Q: What does DFT-r2SCAN give for Ca$_{2}$RhSrY (#123)?
A: The unscreened plasma frequency is 2.88 eV, the r.m.s. Fermi speed is 4.68 ×10⁵ m/s, the resistivity–mean free path product (ρλ) is 29.6 ×10⁻¹⁶ Ω m², the ħω_p,min is 2.78 eV, the ω$_{p}$,max is 3.06 eV and the ρλ along the most favorable axis is 27.2 ×10⁻¹⁶ Ω m².

Task: estimate the r²SCAN+rVV10 result for Ba2MgPt (P3m1).
Answer: unscreened plasma frequency 0.83 eV, r.m.s. Fermi speed 2.88 ×10⁵ m/s, resistivity–mean free path product (ρλ) 225 ×10⁻¹⁶ Ω m², ħω_p,min 0.76 eV, ω$_{p}$,max 0.86 eV and ρλ along the most favorable axis 216 ×10⁻¹⁶ Ω m²

Q: What does r²SCAN+rVV10 give for Ba$_{2}$S (#129)?
A: The unscreened plasma frequency is 1.62 eV, the r.m.s. Fermi speed is 2.84 ×10⁵ m/s, the resistivity–mean free path product (ρλ) is 55.8 ×10⁻¹⁶ Ω m², the ħω_p,min is 0.45 eV, the ω$_{p}$,max is 1.96 eV and the ρλ along the most favorable axis is 38.2 ×10⁻¹⁶ Ω m².

Task: estimate the DFT-r2SCAN result for AuSr$_{6}$Zn (#139).
Answer: unscreened plasma frequency 2.63 eV, r.m.s. Fermi speed 4.36 ×10⁵ m/s, resistivity–mean free path product (ρλ) 33.1 ×10⁻¹⁶ Ω m², ħω_p,min 2.13 eV, ω$_{p}$,max 2.85 eV and ρλ along the most favorable axis 29.2 ×10⁻¹⁶ Ω m²

Task: estimate the DFT-r2SCAN result for Fe$_{4}$Hf$_{5}$Ti (#123).
Answer: unscreened plasma frequency 2.82 eV, r.m.s. Fermi speed 3.63 ×10⁵ m/s, resistivity–mean free path product (ρλ) 24.8 ×10⁻¹⁶ Ω m², ħω_p,min 1.45 eV, ω$_{p}$,max 3.30 eV and ρλ along the most favorable axis 18.4 ×10⁻¹⁶ Ω m²

Task: estimate the r²SCAN+rVV10 result for AgBa$_{2}$Si (#160).
Answer: unscreened plasma frequency 0.76 eV, r.m.s. Fermi speed 2.19 ×10⁵ m/s, resistivity–mean free path product (ρλ) 212 ×10⁻¹⁶ Ω m², ħω_p,min 0.31 eV, ω$_{p}$,max 0.91 eV and ρλ along the most favorable axis 153 ×10⁻¹⁶ Ω m²

Q: What does DFT-r2SCAN give for Ag$_{2}$Ba$_{3}$Sr$_{2}$ (#12)?
A: The unscreened plasma frequency is 1.60 eV, the r.m.s. Fermi speed is 2.32 ×10⁵ m/s, the resistivity–mean free path product (ρλ) is 48.2 ×10⁻¹⁶ Ω m², the ħω_p,min is 1.27 eV, the ω$_{p}$,max is 1.77 eV and the ρλ along the most favorable axis is 41.2 ×10⁻¹⁶ Ω m².

Task: estimate the DFT-r2SCAN result for GeNY$_{3}$ (#63).
Answer: unscreened plasma frequency 2.77 eV, r.m.s. Fermi speed 3.29 ×10⁵ m/s, resistivity–mean free path product (ρλ) 25.0 ×10⁻¹⁶ Ω m², ħω_p,min 1.01 eV, ω$_{p}$,max 4.36 eV and ρλ along the most favorable axis 11.3 ×10⁻¹⁶ Ω m²

Q: What does r²SCAN+rVV10 give for Au$_{2}$Ba$_{6}$Ga (#69)?
A: The unscreened plasma frequency is 1.99 eV, the r.m.s. Fermi speed is 3.00 ×10⁵ m/s, the resistivity–mean free path product (ρλ) is 40.2 ×10⁻¹⁶ Ω m², the ħω_p,min is 1.42 eV, the ω$_{p}$,max is 2.40 eV and the ρλ along the most favorable axis is 27.3 ×10⁻¹⁶ Ω m².

Q: What does DFT-r2SCAN give for La5GaGe2 (I4/mcm)?
A: The unscreened plasma frequency is 1.34 eV, the r.m.s. Fermi speed is 1.71 ×10⁵ m/s, the resistivity–mean free path product (ρλ) is 51.8 ×10⁻¹⁶ Ω m², the ħω_p,min is 1.23 eV, the ω$_{p}$,max is 1.39 eV and the ρλ along the most favorable axis is 47.0 ×10⁻¹⁶ Ω m².

Q: What does DFT-r2SCAN give for Ti$_{4}$VZn$_{5}$ (#47)?
A: The unscreened plasma frequency is 3.10 eV, the r.m.s. Fermi speed is 3.24 ×10⁵ m/s, the resistivity–mean free path product (ρλ) is 18.8 ×10⁻¹⁶ Ω m², the ħω_p,min is 2.91 eV, the ω$_{p}$,max is 3.44 eV and the ρλ along the most favorable axis is 16.3 ×10⁻¹⁶ Ω m².

Q: What does DFT-r2SCAN give for Ba$_{4}$In$_{3}$Pd$_{2}$ (#12)?
A: The unscreened plasma frequency is 2.12 eV, the r.m.s. Fermi speed is 3.15 ×10⁵ m/s, the resistivity–mean free path product (ρλ) is 39.5 ×10⁻¹⁶ Ω m², the ħω_p,min is 1.66 eV, the ω$_{p}$,max is 2.80 eV and the ρλ along the most favorable axis is 27.2 ×10⁻¹⁶ Ω m².